First-principles data

| Formula | Symmetry | Method | Result |
|---|---|---|---|
| monoclinic USn4Se7 | Cm, #8 | r2SCAN+rVV10 | uranium 6d occupation number per atom 2.5; uranium 5f occupation number per atom 2.9; normalized first moment of the occupied U 5f projected density of states about EF -1.15 eV; tin 5s occupation number per atom 1.7; normalized first moment of the occupied Sn 5s projected density of states about EF -6.28 eV; tin 5p occupation number per atom 1.8 |
| Pr2Ir2O7 | Fd-3m | DFT-r2SCAN | praseodymium 5d occupation number per atom 1.2; normalized first moment of the occupied Pr 5d projected density of states about EF -4.69 eV; iridium 5d occupation number per atom 6.7; normalized first moment of the occupied Ir 5d projected density of states about EF -3.24 eV; oxygen 2p occupation number per atom 4.9; normalized first moment of the occupied O 2p projected density of states about EF -4.40 eV |
| triclinic UTe4Br5 | P-1, #2 | r2SCAN+rVV10 | uranium 6d occupation number per atom 2.2; uranium 5f occupation number per atom 2.8; occupied U 5f band center relative to the valence band maximum -0.73 eV; tellurium 5s occupation number per atom 1.9; occupied Te 5s band center relative to the valence band maximum -10.92 eV; tellurium 5p occupation number per atom 3.9 |
| hexagonal CaSc5Al3 | P6_3/mcm, #193 | DFT-r2SCAN | scandium 3d occupation number per atom 1.8; normalized first moment of the occupied Sc 3d projected density of states about EF -1.23 eV; aluminum 3p occupation number per atom 2.9; normalized first moment of the occupied Al 3p projected density of states about EF -1.69 eV |
| hexagonal CaPt6CuB2 | P6/mmm, #191 | DFT-r2SCAN | platinum 5d occupation number per atom 8.9; normalized first moment of the occupied Pt 5d projected density of states about EF -3.71 eV; copper 3d occupation number per atom 9.9; normalized first moment of the occupied Cu 3d projected density of states about EF -2.01 eV; boron 2p occupation number per atom 2.5; normalized first moment of the occupied B 2p projected density of states about EF -5.66 eV |
| rhombohedral Fe2Co4AlSi | R-3m, #166 | DFT-r2SCAN | silicon 3p occupation number per atom 3.3; normalized first moment of the occupied Si 3p projected density of states about EF -4.85 eV |
| monoclinic C22H14Cl2F4N6O2Zn | C2, #5 | r2SCAN+rVV10 | nitrogen 2p occupation number per atom 3.5; occupied N 2p band center relative to the valence band maximum -5.05 eV; hydrogen 1s occupation number per atom 0.6; occupied H 1s band center relative to the valence band maximum -6.32 eV; chlorine 3p occupation number per atom 5.7; occupied Cl 3p band center relative to the valence band maximum -1.43 eV |
| Ca5In2 | R-3m | DFT-r2SCAN | indium 5s occupation number per atom 1.6; normalized first moment of the occupied In 5s projected density of states about EF -5.03 eV; indium 5p occupation number per atom 4.1; normalized first moment of the occupied In 5p projected density of states about EF -0.87 eV |
| monoclinic Cu3Sn4 | C2/m, #12 | DFT-r2SCAN | copper 3d occupation number per atom 9.7; normalized first moment of the occupied Cu 3d projected density of states about EF -3.64 eV; tin 5s occupation number per atom 1.6; normalized first moment of the occupied Sn 5s projected density of states about EF -7.16 eV; tin 5p occupation number per atom 2.7; normalized first moment of the occupied Sn 5p projected density of states about EF -3.57 eV |
| Nb2CrB2 | P4/mbm | DFT-r2SCAN | niobium 4d occupation number per atom 4.1; normalized first moment of the occupied Nb 4d projected density of states about EF -3.15 eV; chromium 3d occupation number per atom 5.1; normalized first moment of the occupied Cr 3d projected density of states about EF -1.91 eV; boron 2p occupation number per atom 2.5; normalized first moment of the occupied B 2p projected density of states about EF -3.71 eV |
| tetragonal HfTi8 | I4/mmm, #139 | DFT-r2SCAN | hafnium 5d occupation number per atom 3.4; normalized first moment of the occupied Hf 5d projected density of states about EF -1.51 eV; titanium 3d occupation number per atom 2.9; normalized first moment of the occupied Ti 3d projected density of states about EF -1.19 eV |
| rhombohedral TiCu9In2 | R-3m, #166 | DFT-r2SCAN | titanium 3d occupation number per atom 2.9; normalized first moment of the occupied Ti 3d projected density of states about EF -1.49 eV; copper 3d occupation number per atom 9.8; normalized first moment of the occupied Cu 3d projected density of states about EF -3.13 eV; indium 5s occupation number per atom 1.2; normalized first moment of the occupied In 5s projected density of states about EF -5.95 eV |